Calculated properties

- NiSi [Fm-3m]: HSE computed energy gap 0.0 eV; vs experiment: NiSi (Pnma): band gap 0 eV (metallic, no gap)
- Al2B6N5P3 [P3m1, no. 156], biaxially strained by -4.5% in the (0001) plane, cell otherwise fixed: r²SCAN computed energy gap 0.0 eV
- AgIn2NiBiSb [C2], at 8 GPa: HSE computed energy gap 0.0 eV
- W2TiCr3 [Amm2, no. 38]: optB88-vdW computed energy gap 0.0 eV